Simulation summary

Crystal  Space group  Case  Theory  Remark  Result
CdHgS2 (cadmium mercury sulfide)  No. 156  -1.2% isotropic strain within the (10-10) plane  DFT (PBEsol)  -  energy relative to the unstrained cell 1.898 meV/atom; mean in-plane stress, positive in tension -0.925 GPa
WNb3Se7Te  No. 156  +0.75% isotropic strain within the (0001) plane  r2SCAN+D3(BJ)  -  energy relative to the unstrained cell 1.317 meV/atom; mean in-plane stress, positive in tension 1.435 GPa
GeSi3C  No. 8  +3% isotropic strain within the (001) plane  DFT (PBEsol)  doubtful  energy relative to the unstrained cell 19.22 meV/atom
alpha-GaN  -  (0001) plane strained biaxially by +1.5%, remaining dimensions unchanged  DFT (PBEsol)  -  energy relative to the unstrained cell 7.094 meV/atom; mean in-plane stress, positive in tension 6.632 GPa
MnFeNi6  Cmmm  +3% biaxial strain in the (001) plane  MEAM (force field)  -  energy relative to the unstrained cell 13.52 meV/atom; mean in-plane stress, positive in tension 6.211 GPa
Mg4STe3  P-4m2  -0.75% biaxial strain in the (001) plane  PET-OMat-S (machine-learned potential)  -  energy relative to the unstrained cell 0.411 meV/atom; mean in-plane stress, positive in tension -0.283 GPa
Ge3Si3N8  Cc  +2.4% biaxial strain in the (001) plane  DFT (PBE)  -  energy relative to the unstrained cell 16.18 meV/atom; mean in-plane stress, positive in tension 9.141 GPa
Pb2P2O7  No. 14  +4.5% isotropic strain within the (001) plane  MACE-MPA-0 (machine-learned potential)  -  energy relative to the unstrained cell 9.437 meV/atom; mean in-plane stress, positive in tension 1.732 GPa
cubic double perovskite Ba2BiTaO6  -  [111] axis strained uniaxially by +1%  PET-MAD-S 1.6 (machine-learned potential)  -  energy relative to the unstrained cell 0.528 meV/atom; uniaxial stress, positive in tension 1.064 GPa
PdSe2 (palladium selenide)  No. 205  -1.5% isotropic strain within the (111) plane  MACE-MPA-0 (machine-learned potential)  -  energy relative to the unstrained cell 3.077 meV/atom; mean in-plane stress, positive in tension -1.652 GPa
spinel MnRh2O4  -  (001) plane strained biaxially by +2.4%, remaining dimensions unchanged  CHGNet 0.3.0 (machine-learned potential)  -  energy relative to the unstrained cell 10.42 meV/atom; mean in-plane stress, positive in tension 5.954 GPa
TaPbSe2 (tantalum lead selenide)  No. 187  +4.5% shear deformation between [0001] and [1-100]  PET-MAD-S 1.6 (machine-learned potential)  -  energy relative to the unstrained cell 0.776 meV/atom; shear stress 0.244 GPa
B20 NiSi  No. 198  +1% isotropic strain within the (001) plane  PET-OMat-S (machine-learned potential)  -  energy relative to the unstrained cell 1.015 meV/atom; mean in-plane stress, positive in tension 1.505 GPa
alpha-quartz SiO2  P3221  -3% uniaxial strain along [1-100]  non-SCC DFTB (tight binding)  -  energy relative to the unstrained cell 2.234 meV/atom; uniaxial stress, positive in tension -1.959 GPa
HfZr2CN2  No. 12  +1% isotropic strain within the (001) plane  PET-OMat-S (machine-learned potential)  -  energy relative to the unstrained cell 3.386 meV/atom; mean in-plane stress, positive in tension 4.393 GPa
GeTe  -  sheet, +1% biaxial strain in its plane  r2SCAN meta-GGA  -  energy relative to the unstrained cell 1.124 meV/atom; mean in-plane stress, positive in tension 0.430 N/m